Calculated properties

Pt3Cu(110) in #123, 3.9 Å film
functional: vdW-DF2
work function: 5.9 eV

ZrNbFe2P2 in Pmn21
functional: HSE06 hybrid DFT
calculated band gap: 0.0 eV